Relaxed structures from a DFT study of InMe3 adsorbed on fluorinated wurtzite ZnO(0001), with 5.6 bridging F per nm²

They can include metastable forms and reference structures, such as a clean host or a free molecule. Learned potentials proposed many of the starting structures, and made any amorphous part.

A slab (C3F6H15InO48Zn48), relaxed in r2SCAN+rVV10 with the first 54 atoms held:
121
Lattice="11.174 0 0 -5.587 9.677 0 0 0 32" pbc="T T F"
H 0.863 1.576 5
H 6.45 1.576 5
H 0.863 4.802 5
H 6.45 4.801 5
H 0.863 8.027 5
H 6.45 8.027 5
O 0.86 1.577 5.964
O 6.447 1.577 5.964
O 3.672 3.197 5.997
O 9.259 3.197 5.997
O 0.86 4.803 5.964
O 6.447 4.803 5.964
O -1.915 6.423 5.997
O 3.672 6.423 5.997
O 0.86 8.028 5.964
O 6.447 8.029 5.964
O -1.915 9.648 5.997
O 3.672 9.649 5.997
Zn 4.475 1.585 6.592
Zn 10.062 1.585 6.592
Zn 1.898 3.19 6.626
Zn 7.486 3.19 6.626
Zn -1.112 4.81 6.592
Zn 4.475 4.81 6.592
Zn -3.688 6.416 6.626
Zn 1.899 6.416 6.626
Zn -1.112 8.036 6.592
Zn 4.475 8.036 6.592
Zn -3.688 9.642 6.626
Zn 1.898 9.642 6.626
O 4.606 1.587 8.586
O 10.193 1.587 8.586
O 1.752 3.179 8.559
O 7.339 3.179 8.559
O -0.981 4.812 8.586
O 4.606 4.812 8.586
O 1.752 6.405 8.559
O 7.339 6.405 8.559
O -0.981 8.038 8.586
O 4.606 8.038 8.586
O -3.836 9.63 8.559
O 1.752 9.63 8.559
Zn 3.638 3.2 9.166
Zn 9.225 3.2 9.166
Zn -1.949 6.425 9.166
Zn 3.638 6.425 9.166
Zn -1.949 9.651 9.166
Zn 3.638 9.651 9.166
Zn 0.864 1.565 9.272
Zn 6.451 1.565 9.272
Zn 0.864 4.791 9.272
Zn 6.451 4.79 9.272
Zn 0.864 8.016 9.272
Zn 6.451 8.016 9.272
O 3.588 3.215 11.121
O 9.202 3.181 11.142
O -1.957 6.374 11.13
O 3.598 6.465 11.145
O -2.01 9.639 11.119
O 9.197 0.022 11.157
O 0.874 1.569 11.236
O 6.442 1.559 11.209
O 0.886 4.819 11.23
O 6.456 4.776 11.213
O 0.891 8.021 11.217
O 6.455 7.988 11.24
Zn -1.024 8.024 11.648
Zn 4.536 1.589 11.674
Zn 4.547 4.83 11.68
Zn 4.542 8.08 11.736
Zn 10.164 1.613 11.83
Zn -1.006 4.765 11.785
Zn 1.777 3.197 11.926
Zn 7.38 3.159 11.9
Zn 7.404 6.363 11.877
Zn -3.817 9.623 11.905
Zn 1.776 9.641 11.918
Zn 1.786 6.421 11.96
O 4.445 1.598 13.601
O 4.516 4.881 13.616
O -1.077 8.032 13.566
O -0.984 4.717 13.729
O 4.545 8.183 13.704
O -0.942 1.665 13.799
O 7.337 3.124 13.852
O 1.806 3.216 13.896
O 7.459 6.287 13.877
O -3.829 9.53 13.906
O 1.737 9.652 13.895
O 1.831 6.475 13.966
Zn 3.7 3.251 14.282
Zn -1.801 6.388 14.279
Zn 3.742 6.511 14.318
Zn 6.375 7.862 14.323
Zn -1.9 9.626 14.259
Zn 9.203 0.083 14.375
Zn 6.221 1.571 14.482
Zn 9.208 3.199 14.533
Zn 6.287 4.732 14.464
Zn 0.661 8.075 14.539
Zn 0.884 1.579 14.582
Zn 0.797 4.882 14.597
F 5.244 0.026 15.61
F 5.283 3.231 15.606
F 5.399 6.507 15.589
F -0.328 6.633 15.653
H 8.273 4.607 15.953
H 2.48 1.208 16.128
F 9.468 0.537 16.253
F 0.58 3.995 16.327
C 8.694 3.756 16.512
C 1.471 1.136 16.563
H 1.274 0.087 16.787
H 7.851 3.189 16.91
In -0.622 2.294 16.966
H -1.975 4.275 17.332
H 1.624 1.66 17.512
C -0.777 2.134 19.097
H -0.434 1.151 19.415
H 9.361 2.265 19.404
H -0.163 2.9 19.57

A slab (C3F6H15InO48Zn48), relaxed in r2SCAN+rVV10 with the first 54 atoms held:
121
Lattice="11.174 0 0 -5.587 9.677 0 0 0 32" pbc="T T F"
H 0.863 1.576 5
H 6.45 1.576 5
H 0.863 4.802 5
H 6.45 4.801 5
H 0.863 8.027 5
H 6.45 8.027 5
O 0.86 1.577 5.964
O 6.447 1.577 5.964
O 3.672 3.197 5.997
O 9.259 3.197 5.997
O 0.86 4.803 5.964
O 6.447 4.803 5.964
O -1.915 6.423 5.997
O 3.672 6.423 5.997
O 0.86 8.028 5.964
O 6.447 8.029 5.964
O -1.915 9.648 5.997
O 3.672 9.649 5.997
Zn 4.475 1.585 6.592
Zn 10.062 1.585 6.592
Zn 1.898 3.19 6.626
Zn 7.486 3.19 6.626
Zn -1.112 4.81 6.592
Zn 4.475 4.81 6.592
Zn -3.688 6.416 6.626
Zn 1.899 6.416 6.626
Zn -1.112 8.036 6.592
Zn 4.475 8.036 6.592
Zn -3.688 9.642 6.626
Zn 1.898 9.642 6.626
O 4.606 1.587 8.586
O 10.193 1.587 8.586
O 1.752 3.179 8.559
O 7.339 3.179 8.559
O -0.981 4.812 8.586
O 4.606 4.812 8.586
O 1.752 6.405 8.559
O 7.339 6.405 8.559
O -0.981 8.038 8.586
O 4.606 8.038 8.586
O -3.836 9.63 8.559
O 1.752 9.63 8.559
Zn 3.638 3.2 9.166
Zn 9.225 3.2 9.166
Zn -1.949 6.425 9.166
Zn 3.638 6.425 9.166
Zn -1.949 9.651 9.166
Zn 3.638 9.651 9.166
Zn 0.864 1.565 9.272
Zn 6.451 1.565 9.272
Zn 0.864 4.791 9.272
Zn 6.451 4.79 9.272
Zn 0.864 8.016 9.272
Zn 6.451 8.016 9.272
O 9.161 0.008 11.145
O 3.642 3.174 11.128
O 9.213 3.229 11.115
O -1.977 6.445 11.146
O 3.601 6.406 11.138
O 0.852 1.567 11.225
O 6.482 1.574 11.223
O 0.911 4.778 11.227
O 6.466 4.815 11.196
O 6.419 8.062 11.202
O -1.983 9.585 11.161
O 0.864 8.015 11.255
Zn 4.569 1.537 11.682
Zn -1.009 4.828 11.706
Zn 4.58 4.801 11.735
Zn 4.522 8.053 11.695
Zn 10.123 1.619 11.764
Zn 1.827 3.145 11.877
Zn 7.399 3.218 11.874
Zn 1.793 6.406 11.936
Zn 7.343 6.448 11.855
Zn -1.014 8.005 11.868
Zn -3.818 9.637 11.922
Zn 1.767 9.63 11.949
O 4.587 1.455 13.62
O -0.927 4.907 13.639
O 4.405 8.085 13.627
O 10.044 1.717 13.705
O 4.62 4.774 13.671
O 7.418 3.251 13.818
O 7.272 6.558 13.793
O 1.933 3.065 13.865
O 1.822 6.333 13.939
O -0.994 7.941 13.873
O -3.853 9.655 13.907
O 1.723 9.654 13.976
Zn 9.252 0.06 14.31
Zn 6.378 1.704 14.333
Zn 3.834 3.123 14.295
Zn 0.867 4.641 14.312
Zn -2.053 6.344 14.306
Zn 3.757 6.383 14.29
Zn -1.965 9.591 14.31
Zn 0.672 1.586 14.526
Zn -1.886 3.394 14.489
Zn 6.192 8.079 14.498
Zn 6.437 4.872 14.608
Zn 0.835 7.989 14.694
F 10.856 0.002 15.638
F 5.383 3.079 15.635
F -0.051 3.283 15.629
F 5.303 6.484 15.643
F -2.77 4.952 15.654
F 4.304 0.168 16.137
H 7.486 2.014 16.343
H 0.486 6.359 16.42
H 8.538 0.576 16.623
H 2.133 7.011 16.582
C 1.069 7.264 16.639
C 7.695 1.162 16.997
In 0.392 9.583 17.404
H 0.882 7.364 17.716
H 8 1.595 17.952
H -1.434 8.322 18.94
C -0.711 9.102 19.178
H 4.339 0.307 19.525
H -0.054 8.754 19.974

A slab (C3F6H15InO48Zn48), relaxed in r2SCAN+rVV10 with the first 54 atoms held:
121
Lattice="11.174 0 0 -5.587 9.677 0 0 0 32" pbc="T T F"
H 0.863 1.576 5
H 6.45 1.576 5
H 0.863 4.802 5
H 6.45 4.801 5
H 0.863 8.027 5
H 6.45 8.027 5
O 0.86 1.577 5.964
O 6.447 1.577 5.964
O 3.672 3.197 5.997
O 9.259 3.197 5.997
O 0.86 4.803 5.964
O 6.447 4.803 5.964
O -1.915 6.423 5.997
O 3.672 6.423 5.997
O 0.86 8.028 5.964
O 6.447 8.029 5.964
O -1.915 9.648 5.997
O 3.672 9.649 5.997
Zn 4.475 1.585 6.592
Zn 10.062 1.585 6.592
Zn 1.898 3.19 6.626
Zn 7.486 3.19 6.626
Zn -1.112 4.81 6.592
Zn 4.475 4.81 6.592
Zn -3.688 6.416 6.626
Zn 1.899 6.416 6.626
Zn -1.112 8.036 6.592
Zn 4.475 8.036 6.592
Zn -3.688 9.642 6.626
Zn 1.898 9.642 6.626
O 4.606 1.587 8.586
O 10.193 1.587 8.586
O 1.752 3.179 8.559
O 7.339 3.179 8.559
O -0.981 4.812 8.586
O 4.606 4.812 8.586
O 1.752 6.405 8.559
O 7.339 6.405 8.559
O -0.981 8.038 8.586
O 4.606 8.038 8.586
O -3.836 9.63 8.559
O 1.752 9.63 8.559
Zn 3.638 3.2 9.166
Zn 9.225 3.2 9.166
Zn -1.949 6.425 9.166
Zn 3.638 6.425 9.166
Zn -1.949 9.651 9.166
Zn 3.638 9.651 9.166
Zn 0.864 1.565 9.272
Zn 6.451 1.565 9.272
Zn 0.864 4.791 9.272
Zn 6.451 4.79 9.272
Zn 0.864 8.016 9.272
Zn 6.451 8.016 9.272
O 3.578 3.197 11.123
O -1.974 6.402 11.146
O 3.608 6.42 11.116
O 3.596 9.649 11.141
O -1.976 9.659 11.125
O 0.876 1.541 11.227
O 6.438 1.575 11.231
O 9.188 3.21 11.15
O 0.897 4.811 11.228
O 6.45 4.806 11.224
O 6.469 7.986 11.225
O 0.882 8.059 11.215
Zn 10.145 1.583 11.7
Zn -0.994 4.809 11.743
Zn 4.538 4.8 11.727
Zn -1.025 8.041 11.691
Zn 4.557 8.024 11.711
Zn 4.532 1.607 11.761
Zn 1.778 3.172 11.926
Zn 7.342 3.19 11.897
Zn 1.803 6.451 11.894
Zn -3.783 9.592 11.891
Zn 7.387 6.388 11.953
Zn 1.783 9.659 11.952
O 4.492 4.798 13.649
O 4.53 8.023 13.643
O -1.053 8.058 13.618
O 10.138 1.627 13.66
O 4.442 1.657 13.695
O -0.928 4.772 13.714
O 7.407 0.042 13.948
O 1.682 3.103 13.896
O 7.356 3.2 13.889
O 1.827 6.562 13.857
O -3.759 9.502 13.881
O 7.451 6.344 13.954
Zn 9.234 3.227 14.19
Zn -1.805 6.419 14.313
Zn -1.864 9.662 14.348
Zn 3.729 9.651 14.301
Zn 0.789 1.421 14.366
Zn 3.699 6.403 14.39
Zn 6.239 1.622 14.537
Zn 3.599 3.272 14.488
Zn 6.258 4.788 14.538
Zn 0.908 4.923 14.492
Zn 6.301 7.943 14.504
Zn 0.71 8.101 14.522
F 10.926 0.02 15.61
F 5.366 6.443 15.644
F -0.23 6.498 15.638
F -0.229 9.657 15.639
F 5.4 3.222 15.678
F 2.478 4.662 15.849
H -0.808 2.466 16.001
H -0.877 4.288 16.206
H 2.053 0.77 16.288
H 3.585 1.717 16.409
C -0.618 3.326 16.656
C 2.621 1.497 16.879
In 1.499 3.315 17.399
H -1.25 3.199 17.539
H 2.868 0.99 17.816
H 1.377 5.477 19.038
C 1.902 4.527 19.131
H 2.972 4.716 19.204
H 1.57 4.031 20.043

A slab (C3F6H15InO48Zn48), relaxed in r2SCAN+rVV10 with the first 54 atoms held:
121
Lattice="11.174 0 0 -5.587 9.677 0 0 0 32" pbc="T T F"
H 0.863 1.576 5
H 6.45 1.576 5
H 0.863 4.802 5
H 6.45 4.801 5
H 0.863 8.027 5
H 6.45 8.027 5
O 0.86 1.577 5.964
O 6.447 1.577 5.964
O 3.672 3.197 5.997
O 9.259 3.197 5.997
O 0.86 4.803 5.964
O 6.447 4.803 5.964
O -1.915 6.423 5.997
O 3.672 6.423 5.997
O 0.86 8.028 5.964
O 6.447 8.029 5.964
O -1.915 9.648 5.997
O 3.672 9.649 5.997
Zn 4.475 1.585 6.592
Zn 10.062 1.585 6.592
Zn 1.898 3.19 6.626
Zn 7.486 3.19 6.626
Zn -1.112 4.81 6.592
Zn 4.475 4.81 6.592
Zn -3.688 6.416 6.626
Zn 1.899 6.416 6.626
Zn -1.112 8.036 6.592
Zn 4.475 8.036 6.592
Zn -3.688 9.642 6.626
Zn 1.898 9.642 6.626
O 4.606 1.587 8.586
O 10.193 1.587 8.586
O 1.752 3.179 8.559
O 7.339 3.179 8.559
O -0.981 4.812 8.586
O 4.606 4.812 8.586
O 1.752 6.405 8.559
O 7.339 6.405 8.559
O -0.981 8.038 8.586
O 4.606 8.038 8.586
O -3.836 9.63 8.559
O 1.752 9.63 8.559
Zn 3.638 3.2 9.166
Zn 9.225 3.2 9.166
Zn -1.949 6.425 9.166
Zn 3.638 6.425 9.166
Zn -1.949 9.651 9.166
Zn 3.638 9.651 9.166
Zn 0.864 1.565 9.272
Zn 6.451 1.565 9.272
Zn 0.864 4.791 9.272
Zn 6.451 4.79 9.272
Zn 0.864 8.016 9.272
Zn 6.451 8.016 9.272
O 3.596 3.188 11.133
O 9.176 3.191 11.122
O -1.991 6.423 11.133
O 3.589 6.42 11.123
O -1.994 9.644 11.138
O 3.585 9.644 11.131
O 0.877 1.572 11.23
O 6.476 1.58 11.229
O 0.882 4.787 11.226
O 6.469 4.814 11.226
O 0.889 8.021 11.229
O 6.463 8.029 11.23
Zn 4.567 1.581 11.698
Zn 10.136 1.581 11.701
Zn -1.032 4.799 11.69
Zn 4.555 4.812 11.69
Zn -1.019 8.031 11.698
Zn 4.549 8.031 11.701
Zn 1.788 3.18 11.944
Zn 7.375 3.203 11.934
Zn 1.787 6.399 11.933
Zn 7.375 6.421 11.944
Zn -3.809 9.639 11.939
Zn 1.779 9.639 11.948
O 4.572 1.569 13.64
O 10.097 1.58 13.633
O -1.067 4.787 13.618
O 4.52 4.821 13.618
O -1.015 8.04 13.641
O 4.509 8.03 13.633
O 1.821 3.16 13.943
O 7.384 3.243 13.924
O 1.796 6.362 13.923
O 7.408 6.444 13.943
O -3.779 9.641 13.946
O 1.772 9.641 13.948
Zn 3.729 3.192 14.3
Zn -1.858 6.417 14.3
Zn -1.867 9.643 14.258
Zn 3.692 9.644 14.325
Zn 9.29 3.19 14.356
Zn 3.703 6.418 14.355
Zn 0.688 1.57 14.529
Zn 6.339 1.631 14.522
Zn 0.691 4.766 14.516
Zn 6.278 4.839 14.516
Zn 0.752 7.974 14.523
Zn 6.275 8.036 14.528
F -0.234 3.2 15.636
F 5.276 3.219 15.637
F -0.312 6.391 15.638
F 5.354 6.41 15.636
F 5.326 9.644 15.637
F -0.299 9.644 15.751
H 8.807 1.585 16.145
H 3.21 8.018 16.126
H 7.372 2.626 16.504
H 1.787 6.97 16.506
C 7.977 1.778 16.836
C 2.389 7.823 16.828
In 1.265 9.638 17.407
H 8.457 2.101 17.766
H 2.882 7.506 17.753
H -0.74 8.762 19.024
H 4.887 0.86 19.06
C -0.09 9.635 19.078
H 0.454 9.603 20.023

A slab (C3F6H15InO48Zn48), relaxed in r2SCAN+rVV10 with the first 54 atoms held:
121
Lattice="11.174 0 0 -5.587 9.677 0 0 0 32" pbc="T T F"
H 0.863 1.576 5
H 6.45 1.576 5
H 0.863 4.802 5
H 6.45 4.801 5
H 0.863 8.027 5
H 6.45 8.027 5
O 0.86 1.577 5.964
O 6.447 1.577 5.964
O 3.672 3.197 5.997
O 9.259 3.197 5.997
O 0.86 4.803 5.964
O 6.447 4.803 5.964
O -1.915 6.423 5.997
O 3.672 6.423 5.997
O 0.86 8.028 5.964
O 6.447 8.029 5.964
O -1.915 9.648 5.997
O 3.672 9.649 5.997
Zn 4.475 1.585 6.592
Zn 10.062 1.585 6.592
Zn 1.898 3.19 6.626
Zn 7.486 3.19 6.626
Zn -1.112 4.81 6.592
Zn 4.475 4.81 6.592
Zn -3.688 6.416 6.626
Zn 1.899 6.416 6.626
Zn -1.112 8.036 6.592
Zn 4.475 8.036 6.592
Zn -3.688 9.642 6.626
Zn 1.898 9.642 6.626
O 4.606 1.587 8.586
O 10.193 1.587 8.586
O 1.752 3.179 8.559
O 7.339 3.179 8.559
O -0.981 4.812 8.586
O 4.606 4.812 8.586
O 1.752 6.405 8.559
O 7.339 6.405 8.559
O -0.981 8.038 8.586
O 4.606 8.038 8.586
O -3.836 9.63 8.559
O 1.752 9.63 8.559
Zn 3.638 3.2 9.166
Zn 9.225 3.2 9.166
Zn -1.949 6.425 9.166
Zn 3.638 6.425 9.166
Zn -1.949 9.651 9.166
Zn 3.638 9.651 9.166
Zn 0.864 1.565 9.272
Zn 6.451 1.565 9.272
Zn 0.864 4.791 9.272
Zn 6.451 4.79 9.272
Zn 0.864 8.016 9.272
Zn 6.451 8.016 9.272
O 9.192 3.209 11.112
O -1.965 6.447 11.128
O 3.636 6.391 11.145
O -1.986 9.665 11.136
O 3.597 9.65 11.129
O 6.462 1.543 11.238
O 0.837 1.573 11.218
O 3.629 3.163 11.19
O 0.864 4.788 11.216
O 6.474 4.853 11.213
O 0.872 7.979 11.236
O 6.46 8.064 11.211
Zn -1.047 4.818 11.731
Zn 4.564 8.044 11.708
Zn 4.579 1.526 11.822
Zn 10.113 1.597 11.755
Zn 7.373 3.209 11.837
Zn 4.597 4.79 11.752
Zn -1.046 8.062 11.768
Zn 1.752 3.169 11.876
Zn 1.817 6.366 11.895
Zn 7.398 6.476 11.894
Zn 1.796 9.588 11.894
Zn -3.794 9.664 11.945
O 4.498 8.053 13.64
O 9.988 1.648 13.684
O 4.647 4.714 13.742
O -1.091 4.844 13.657
O -1.043 8.139 13.704
O 4.645 1.528 13.825
O 7.302 3.256 13.775
O 1.754 0.06 13.89
O 1.767 3.172 13.875
O 1.896 6.274 13.893
O -3.74 6.601 13.863
O 1.773 9.482 13.906
Zn 3.648 3.126 14.073
Zn 6.531 1.545 14.32
Zn 3.803 6.383 14.3
Zn 0.767 7.835 14.327
Zn 9.186 3.282 14.446
Zn -1.856 6.482 14.371
Zn 3.676 9.67 14.388
Zn 0.622 1.597 14.516
Zn 0.679 4.755 14.518
Zn 6.509 4.97 14.459
Zn 6.287 8.14 14.5
Zn -1.98 9.635 14.701
F -0.15 6.459 15.621
F 5.38 6.457 15.63
F -0.206 3.212 15.664
F 5.284 9.662 15.661
F 8.057 4.616 15.911
F 7.719 1.648 15.976
H 4.958 2.64 16.353
H 5.035 4.406 16.707
C -1.79 9.584 16.669
H 4.838 0.07 16.965
C 5.255 3.403 17.079
H -2.091 8.613 17.069
H 3.184 0.672 17.152
In 7.366 3.212 17.432
H -1.231 3.059 17.957
H 4.682 3.233 17.989
C 9.097 3.06 18.645
H 9.083 2.133 19.215
H -2 3.907 19.324

A slab (C3F6H15InO48Zn48), relaxed in r2SCAN+rVV10 with the first 54 atoms held:
121
Lattice="11.174 0 0 -5.587 9.677 0 0 0 32" pbc="T T F"
H 0.863 1.576 5
H 6.45 1.576 5
H 0.863 4.802 5
H 6.45 4.801 5
H 0.863 8.027 5
H 6.45 8.027 5
O 0.86 1.577 5.964
O 6.447 1.577 5.964
O 3.672 3.197 5.997
O 9.259 3.197 5.997
O 0.86 4.803 5.964
O 6.447 4.803 5.964
O -1.915 6.423 5.997
O 3.672 6.423 5.997
O 0.86 8.028 5.964
O 6.447 8.029 5.964
O -1.915 9.648 5.997
O 3.672 9.649 5.997
Zn 4.475 1.585 6.592
Zn 10.062 1.585 6.592
Zn 1.898 3.19 6.626
Zn 7.486 3.19 6.626
Zn -1.112 4.81 6.592
Zn 4.475 4.81 6.592
Zn -3.688 6.416 6.626
Zn 1.899 6.416 6.626
Zn -1.112 8.036 6.592
Zn 4.475 8.036 6.592
Zn -3.688 9.642 6.626
Zn 1.898 9.642 6.626
O 4.606 1.587 8.586
O 10.193 1.587 8.586
O 1.752 3.179 8.559
O 7.339 3.179 8.559
O -0.981 4.812 8.586
O 4.606 4.812 8.586
O 1.752 6.405 8.559
O 7.339 6.405 8.559
O -0.981 8.038 8.586
O 4.606 8.038 8.586
O -3.836 9.63 8.559
O 1.752 9.63 8.559
Zn 3.638 3.2 9.166
Zn 9.225 3.2 9.166
Zn -1.949 6.425 9.166
Zn 3.638 6.425 9.166
Zn -1.949 9.651 9.166
Zn 3.638 9.651 9.166
Zn 0.864 1.565 9.272
Zn 6.451 1.565 9.272
Zn 0.864 4.791 9.272
Zn 6.451 4.79 9.272
Zn 0.864 8.016 9.272
Zn 6.451 8.016 9.272
O 9.192 3.209 11.112
O -1.965 6.447 11.128
O 3.636 6.391 11.145
O -1.986 9.665 11.137
O 3.597 9.65 11.129
O 6.462 1.543 11.238
O 0.837 1.573 11.218
O 3.629 3.163 11.19
O 0.864 4.789 11.216
O 6.474 4.854 11.213
O 0.872 7.979 11.236
O 6.46 8.065 11.211
Zn -1.047 4.818 11.731
Zn 4.564 8.045 11.708
Zn 4.579 1.526 11.822
Zn 10.113 1.597 11.755
Zn 7.373 3.21 11.837
Zn 4.596 4.791 11.752
Zn -1.046 8.062 11.768
Zn 1.752 3.17 11.876
Zn 1.816 6.366 11.895
Zn 7.398 6.476 11.894
Zn 1.796 9.589 11.894
Zn -3.794 9.665 11.945
O 4.498 8.054 13.64
O 9.988 1.648 13.684
O 4.647 4.714 13.742
O -1.091 4.844 13.657
O -1.043 8.138 13.703
O 4.645 1.528 13.825
O 7.302 3.256 13.775
O 1.754 0.061 13.89
O 1.767 3.173 13.875
O 1.896 6.274 13.893
O -3.74 6.601 13.863
O 1.773 9.482 13.907
Zn 3.649 3.126 14.073
Zn 6.532 1.546 14.32
Zn 3.803 6.383 14.301
Zn 0.767 7.835 14.327
Zn 9.186 3.281 14.446
Zn -1.856 6.481 14.371
Zn 3.676 9.67 14.389
Zn 0.622 1.597 14.516
Zn 0.679 4.756 14.518
Zn 6.509 4.97 14.458
Zn 6.287 8.14 14.499
Zn -1.98 9.635 14.7
F -0.15 6.459 15.621
F 5.38 6.456 15.63
F -0.205 3.212 15.664
F 5.285 9.662 15.661
F 8.058 4.619 15.91
F 7.725 1.652 15.974
H 4.961 2.634 16.355
H 5.036 4.402 16.704
C -1.788 9.581 16.668
H 4.842 0.061 16.964
C 5.258 3.4 17.078
H -2.093 8.61 17.068
H 3.191 0.671 17.153
In 7.369 3.215 17.431
H -1.227 3.056 17.954
H 4.685 3.231 17.989
C 9.102 3.071 18.643
H 9.085 2.153 19.228
H -1.991 3.928 19.309

A slab (F6H6O48Zn48), relaxed in r2SCAN+rVV10 with the first 54 atoms held:
108
Lattice="11.174 0 0 -5.587 9.677 0 0 0 28" pbc="T T F"
H 0.863 1.576 5
H 6.45 1.576 5
H 0.863 4.802 5
H 6.45 4.801 5
H 0.863 8.027 5
H 6.45 8.027 5
O 0.86 1.577 5.964
O 6.447 1.577 5.964
O 3.672 3.197 5.997
O 9.259 3.197 5.997
O 0.86 4.803 5.964
O 6.447 4.803 5.964
O -1.915 6.423 5.997
O 3.672 6.423 5.997
O 0.86 8.028 5.964
O 6.447 8.029 5.964
O -1.915 9.648 5.997
O 3.672 9.649 5.997
Zn 4.475 1.585 6.592
Zn 10.062 1.585 6.592
Zn 1.898 3.19 6.626
Zn 7.486 3.19 6.626
Zn -1.112 4.81 6.592
Zn 4.475 4.81 6.592
Zn -3.688 6.416 6.626
Zn 1.899 6.416 6.626
Zn -1.112 8.036 6.592
Zn 4.475 8.036 6.592
Zn -3.688 9.642 6.626
Zn 1.898 9.642 6.626
O 4.606 1.587 8.586
O 10.193 1.587 8.586
O 1.752 3.179 8.559
O 7.339 3.179 8.559
O -0.981 4.812 8.586
O 4.606 4.812 8.586
O 1.752 6.405 8.559
O 7.339 6.405 8.559
O -0.981 8.038 8.586
O 4.606 8.038 8.586
O -3.836 9.63 8.559
O 1.752 9.63 8.559
Zn 3.638 3.2 9.166
Zn 9.225 3.2 9.166
Zn -1.949 6.425 9.166
Zn 3.638 6.425 9.166
Zn -1.949 9.651 9.166
Zn 3.638 9.651 9.166
Zn 0.864 1.565 9.272
Zn 6.451 1.565 9.272
Zn 0.864 4.791 9.272
Zn 6.451 4.79 9.272
Zn 0.864 8.016 9.272
Zn 6.451 8.016 9.272
O 9.184 3.208 11.1
O -1.974 6.42 11.122
O 3.645 6.407 11.146
O 3.59 9.659 11.121
O 0.829 1.589 11.204
O 6.486 1.553 11.238
O 3.643 3.176 11.198
O 0.865 4.786 11.206
O 6.483 4.853 11.204
O 0.87 7.963 11.232
O 6.423 8.062 11.206
O -1.965 9.65 11.199
Zn 4.622 1.567 11.769
Zn 10.095 1.608 11.776
Zn -1.047 4.792 11.765
Zn 4.618 4.822 11.76
Zn -1.025 7.983 11.766
Zn 4.532 8.069 11.768
Zn 1.748 3.176 11.877
Zn 7.395 3.232 11.881
Zn 1.827 6.349 11.896
Zn 7.39 6.478 11.898
Zn 1.801 9.575 11.902
Zn -3.86 9.665 11.875
O 10.028 1.675 13.677
O 4.688 4.748 13.743
O -1.05 4.781 13.666
O -1.058 8.008 13.748
O 4.426 8.132 13.699
O 7.279 3.291 13.805
O -3.77 6.687 13.825
O 1.751 0.08 13.856
O 4.692 1.538 13.869
O 1.823 3.143 13.855
O 1.924 6.226 13.877
O 1.703 9.433 13.875
Zn 3.695 3.175 14.025
Zn -1.97 9.628 14.028
Zn 6.645 1.552 14.343
Zn 3.817 6.406 14.321
Zn 0.798 7.77 14.354
Zn 9.218 0.1 14.516
Zn 0.621 1.632 14.536
Zn 0.705 4.724 14.527
Zn 6.562 5.022 14.528
Zn -1.911 6.321 14.506
Zn 6.239 8.15 14.515
Zn 9.169 3.253 14.63
F -0.069 6.452 15.645
F 5.384 6.457 15.636
F 8.179 1.524 15.678
F -0.091 3.209 15.693
F 8.282 4.913 15.694
F 5.414 9.675 15.668
